Crystal; Space group; Case; Theory; Remark; Result; measured
Σ9 (552)/(-1-12)[1-10] asymmetric tilt grain boundary in bcc Ta; -; -; LAK + Landauer transport; "the same calculation in r2SCAN missed its lab check; may depend on the cell's size"; "area-normalized resistance 1.34 fΩ m²; electron reflection coefficient R (mean), (552) side incidence 68.6 %; electron reflection coefficient R (mean), (1̄1̄2) side incidence 69.0 %; Landauer–Büttiker conductance per unit area 0.5114 ×10¹⁵ S/m²"; -
N-covered Mo(211) at a coverage of 16.5 N atoms/nm², starting from the clean surface; -; 0.97 nm² cell; r²SCAN+rVV10; "a rebuilt layer, which a real surface needn't reach; its electronic state is in doubt; r2SCAN+rVV10's magnetism here may be an artefact"; "average net charge from Bader analysis per added N atom coordinated by 5 Mo and located over 0.6 Å lower than at least one of them -1.44 e; mean length of the bonds from added N to its Mo neighbours (5 bonded, one or more over 0.6 Å higher than the N) 2.084 Å"; -
SiCl₄* dissociation into SiCl₃* + Cl* on ScSi(010) (Sc/Si termination, c < a < b setting); -; -; optB88-vdW//rev-vdW-DF2; "the same calculation in rev-vdW-DF2 missed its lab check; it probably has a faster way to split; no saddle, as the path falls straight to the products; a reactant or product has no intact minimum"; energy of the highest point on the proposed path relative to the gas-phase reactant -0.53 eV; -
an O vacancy near the interface of SiO2 on Si0.5Ge0.5(001) strained to Si; -; 2.0 Å into the amorphous SiO2 from interface 1, total charge 0, reaction: Si-Si + HF → Si-F + H-Si; RPBE; "one path at one site in one model; an end point may not be fully relaxed; more than one step, with one saddle converged; not checked against measurements"; Ea,fwd 1.13 eV; -
a shorted capacitor of polar (Pca21) ZrO2 (001) between Mo(110) electrodes; -; 8 cation planes thick, bcc Mo strained to fit the film, abrupt single-domain model, polarization counted from cubic fluorite, with 1 O added for each outermost cation at its top interface, at the bottom electrode; TASK on r²SCAN+rVV10 geometries; "the same calculation in r2SCAN+rVV10 missed its lab check; includes any change in the interface's bonding"; ferroelectric modulation of the electron barrier height (polarisation away from minus towards the electrode) -0.01 eV; -
surface reaction CH₃C(O)O* + O* ⟶ CH₂C(O)O* + OH* on the Ir(100) slab; -; -; harmonic transition-state theory on rev-vdW-DF2; "this method missed its lab check on barriers; the barrier may be too low, as DFT didn't follow the whole path; a lower minimum lies just before the saddle"; "log10 k_fwd (s⁻¹ per site, unit coverages) at 200 °C 0.1; log10 k_fwd (s⁻¹ per site, unit coverages) at 300 °C 2.0; log10 k_fwd (s⁻¹ per site, unit coverages) at 400 °C 3.5"; -
gaseous CCl2; -; name: dichloromethylene; G0W0@ωB97X-D3(BJ)//ωB97X-D3(BJ); not checked against measurements; "binding energy of occupied level 7, counted from the highest, with levels of like energy grouped 26.2 eV; binding energy of occupied level 8, counted from the highest, with levels of like energy grouped 28.7 eV"; -
reaction CpNi(C3H5)(g) + GeH₄(g) → CpNiH(g) + GeH₃CH₂CHCH₂(g); -; -; ωB97M-V//ωB97X-D3(BJ); not checked against measurements; activation enthalpy ΔH‡ at 298 K for the triplet pathway from isolated reactants 123.0 kJ mol⁻¹; -
monoclinic gallium(III) oxide; -; complex formed by an aluminum-for-gallium substitution and a vacancy on the oxygen sublattice, on the O site with 3 Ga neighbours at a mean 1.91 Å and the Ga site with 6 O neighbours at a mean 2.00 Å, net spin 1 μB at charge +1 and 0 μB at charge 0, in a metastable form at charge 0; r²SCAN; "one charge is never the lowest (negative U); the pair isn't bound at some charges; such barriers missed their lab check, and real ones can be far lower"; "classical electron capture barrier at charge +1 from the configuration coordinate diagram 0.00 eV; Marcus barrier for electron capture in charge state +1 0.01 eV"; -
clean InAs(111)B(2×2) slab; -; reaction Si2H6(g) → SiH3* + SiH3* (dissociative adsorption) at two atoms of one trimer (bare As and bare As), 1.92 nm² cell; HSE06-D3(BJ)//r²SCAN+rVV10; not checked against measurements; "reactant adsorption energy (negative if bound) -0.64 eV; reaction energy ΔE, separated reactants → product -0.88 eV"; -
Zn₂SnO₄ (P₄₁₂₂) with 6.25% Mo substitution for Zn (1.5×10²¹ cm⁻³); -; periodic array of neutral dopants, site beside 6 O, at the undoped r2SCAN lattice, no spin-orbit coupling; r²SCAN; not checked against measurements; "carrier group velocity at the Fermi surface divided by that of the pristine host band, corrected for the array's zone folding 0.96; band-unfolding weight on the Fermi surface 97 %; Mo-derived fraction of the band at the Fermi level EF 2.3 %; Fermi-surface band character from the original atom on the dopant site, before substitution 1.1 %"; -
nitrogen-decorated oxygen vacancy close to the a-Al₂O₃/bixbyite-In₂O₃(001) interface; -; 4.7 Å into the bixbyite In2O3 from interface 1; HSE; "one site in one model; the defect moves or rebonds away from this site; this method missed its lab check"; 14N isotropic hyperfine interaction at the main spin-bearing atom, charge state +4 39.9 MHz; -
antiferrodistortive STO; -; silver-for-titanium substitution, charge -1, spin 1, about C1 symmetry, nucleus: Ti with 6 O at 1.84 to 2.06 Å, 3.9 Å from the atom with the most spin, mean of 3 alike; PBEsol on HSE06 geometries; "hardly checked against measurements for such a metal; some of the distortion may be the host's own"; "⁴⁷Ti Fermi contact term a_iso -5.34 MHz; axial component of the ⁴⁷Ti hyperfine tensor, (A∥ − a_iso)/2 -1.08 MHz"; -
baddeleyite-type hafnia; -; complex formed by a tin-for-hafnium substitution and a lithium interstitial, net spin 1 μB at charge 0 and 0 μB at charge -1, in a metastable form at charge 0; r²SCAN; "one charge is never the lowest (negative U); the host also self-traps holes; such barriers missed their lab check, and real ones can be far lower"; "classical hole capture barrier at charge -1 from the configuration coordinate diagram 1.32 eV; Marcus barrier for hole capture in charge state -1 1.20 eV"; -
bilayer of GaSe-type Ga2SSe (S-Ga-Ga-Se from the bottom) on ZrS2 midway between AbC AbbA and AbC BccB stacking; -; sites lettered from the bottom, anions in capitals, strained to a common lattice; rev-vdW-DF2; not checked against measurements; potential step (top vacuum minus bottom vacuum) 310.0 mV; -
gaseous ZnH(OiPr); -; name: hydrido(isopropoxo)zinc; G0W0@ωB97X-D3(BJ)//ωB97X-D3(BJ); -; binding energy of occupied level 1, counted from the highest, with levels of like energy grouped 9.7 eV; -
zircon-type hafnium silicate; -; complex formed by a titanium-for-hafnium substitution and a vacancy on the oxygen sublattice, in its lowest form at each charge; DD-r²SCAN; not checked against measurements; "lowest diagonal component of the elastic dipole tensor in its principal axes, for charge state +2 and a Fermi level at the valence band edge (positive if it swells the crystal) -15.5 eV; intermediate principal value of the elastic dipole tensor (positive = expansive) for charge state +2, Fermi level at the VBM -7.0 eV; largest principal value of the elastic dipole tensor in charge state +2 with the Fermi level at the VBM (positive for lattice expansion) 6.3 eV"; -
the gas-phase dissociation MnCp(CO)2(PH3) → MnCp(CO)2 + PH3; -; -; r²SCAN-D4//ωB97X-D3(BJ); "not checked against measurements; the double hybrid and the other functionals disagree; a ground state's spin is unsure"; bond strength (BDE, 0 K) 1.73 eV; -
O vacancy with 2 N in place of 2 O beside it near the interface of amorphous Al₂O₃ on amorphous InGaZnO₄; -; 0.6 Å into the amorphous Al2O3 from interface 1; HSE; "one site in one model; involves a charge at which two N have bonded as N2 or its anion; the defect moves or rebonds away from this site; this method missed its lab check"; 14N isotropic hyperfine interaction at the main spin-bearing atom, charge state +5 16.2 MHz; -
SiI2CH3 adsorbed on Mo/Si-terminated tetragonal MoSi2(110); -; -; rev-vdW-DF2; -; "shortest Si-Mo distance (adsorbate Si, surface Mo) 2.46 Å; shortest silicon-silicon bond from adsorbate to surface 2.85 Å; shortest I-Mo distance (adsorbate I, surface Mo) 2.88 Å; C–H bond length in the adsorbate 1.10 Å; C–Si bond length in the adsorbate 1.89 Å; longest Si–I bond in the adsorbed species 2.85 Å"; -
a-In–Ga–Zn–O with cation ratio In:Ga:Zn = 1:4:1; -; "O atom (neighbours Ga at 1.85 Å (which has 4 O), Ga at 1.88 Å (4 O), Ga at 1.89 Å (4 O); 2.5 Å from the defect) at an O vacancy holding one H (charge +1; as H on metal; the missing O was bonded to 3 Ga; nearest metals Ga at 1.8 Å, Ga at 2.0 Å, Ga at 2.5 Å, Ga at 3.4 Å and In at 3.6 Å)"; HSE06 ΔSCF on r²SCAN geometries; "not checked against measurements; a learned potential made the glass; without the cell's charged background, about 0.2 eV higher per unit of positive charge"; O 1s core-level binding energy shift relative to the O average in the defect-free film 1.08 eV; -
Ge on Ga's site with added H near the interface of SiO2 on the polar faces of GaN; -; 3.2 Å into the GaN from interface 1, the Ga face, (0001), of GaN against SiO2; r²SCAN; "one site in one model; not checked against measurements"; "energy gain on capture of a free H atom (positive if bound) without change of the charge state +1 0.86 eV; energy gain on capture of a free H atom (positive if bound) without change of the charge state 0 0.46 eV; E_bind(H) (relative to the isolated atom, εF at the VBM of GaN, positive if exothermic) 2.61 eV; hydrogen binding energy referenced to the isolated atom (Fermi energy at the center of the GaN bandgap, positive if favorable) 1.43 eV; H removal energy referenced to the free atom at EF = Ev + Eg of GaN (positive if bound) 0.73 eV"; -
(101) surface of α-cristobalite SiO₂ with 4.9 Q³ silanols/nm²; -; "loss peak (mostly the O-H stretch of OH bonded to Hf; the higher in wavenumber of 2 such) in the infrared difference spectrum (after less before, reacting groups only, field normal to the surface, 20 cm-1 line width) of the step Hf-O-H* + ZnEt2 → Hf-O-ZnEt* + C2H6 (earlier: HfCl4 binds at O-H and loses Cl as HCl, then H2O replaces the grafted group's Cl with OH, releasing HCl (three times)), 1.6 nm² cell"; r²SCAN+rVV10; "such values missed their lab check in r2SCAN+rVV10; the product may have lower forms"; harmonic vibrational wavenumber ν̃ 3928 cm⁻¹; -
monoclinic zirconium dioxide; No. 14; complex formed by a hafnium-for-zirconium substitution and a nitrogen-for-oxygen substitution, charge +4, at a 3-fold site of O, C1 symmetry, atom: the defect's N, with 2 O, 1 Hf and 1 Zr as neighbours; r²SCAN; -; "largest principal self-force constant with all other atoms frozen 42.9 eV/Å²; on-site force constant along the intermediate principal axis (all other atoms fixed) 29.5 eV/Å²; self-force constant along the softest principal axis with the rest of the lattice frozen 4.95 eV/Å²"; -
clean TiN(100) surface; -; "Si atom (in Cl2Si; bonded to 2 Cl, and to N and Ti of the surface) of the adsorbed product of the step SiCl3* → SiCl2* + Cl* (earlier: Si2Cl6 dissociates at its bond to SiCl3; SiCl3 = trichlorosilyl), coverage 0.86 per nm²"; r²SCAN ΔSCF on r²SCAN+rVV10 geometries; "its lab check passed, but had no case like this; the program warned about the relaxation's electronic state; the product may have lower forms"; Si 2p3/2 core-level binding energy (CLBE, Fermi-level reference, aligned to one measured peak) 101.14 eV; -
a single Nb adatom on Zr(0001); -; -; GGA-PBEsol; "the same calculation in r2SCAN+rVV10 missed its lab check on barriers; probably depends on the cell's size"; activation barrier for atomic exchange between the adatom and the surface layer 0.343 eV; -
(0001) face of alpha-phase Al₂O₃, hydroxylated to 5.1 terminally bound and 5.1 bridge-bonded OH per nm²; -; Cl atom (bonded to Al of the surface) of reacted SiMe3Cl (split into C3H9Si (on O) and Cl (on Al)), coverage 0.73 per nm²; HSE06 ΔSCF on r²SCAN+rVV10 geometries; "its lab check passed, but had no case like this; other products may be lower"; Cl 2p3/2 core-level binding energy (CLBE, from the surface's pre-adsorption vacuum level, aligned to one measured peak) 205.05 eV; -
Au; Fm-3m; cleavage on the (110) plane, cut between atomic planes 1.46 Å apart; r²SCAN; -; "bonds cut per unit area of the cleavage plane 49.9 per nm²; longitudinal stiffness coefficient C_nnnn along the plane normal n 180 GPa"; -
3C-SiC; F-43m; Al on Si's site, net spin 1 μB at charge 0 and 0 μB at charge -1; DD-r²SCAN; -; "charge-state transition level (1-/0) referenced to the VBM 0.32 eV; charge-state transition level (1-/0) under the CBM 2.28 eV"; SiC (3C, F-43m): defect level above the valence band 260 meV (for Al, shallow acceptor), defect level above the valence band 250 meV (for Al, acceptor, Si site)
cubic gallium arsenide; -; molybdenum interstitial, net spin 2 μB at charge +2 and 1 μB at charge +1; HISS; "from an extrapolated curve; such barriers missed their lab check, and real ones can be far lower"; "classical electron capture barrier at charge +2 from the configuration coordinate diagram 1.39 eV; classical hole capture barrier at charge +1 from the configuration coordinate diagram 0.23 eV"; -
hcp Ru (202̄1)[12̄10] symmetric tilt grain boundary containing Ge; -; one solute atom per 0.72 nm²; GGA-PBEsol; the same calculation in r2SCAN missed its lab check; solute binding energy at the most stable site relative to a substitutional site in bulk Ru, negative if bound -0.66 eV; -
reaction Ru(acac)2(CO)2* → Ru(acac)(CO)2* + acac* on Al/Ru-terminated RuAl(110); -; acac: acetylacetonate; r²SCAN+rVV10//rev-vdW-DF2; "the same calculation in rev-vdW-DF2 missed its lab check; DFT didn't follow the whole path; the slab's lower magnetic state isn't used"; "intrinsic activation energy of the surface step, from the adsorbed reactant 0.80 eV; ETS relative to the gas-phase reactant -2.89 eV"; -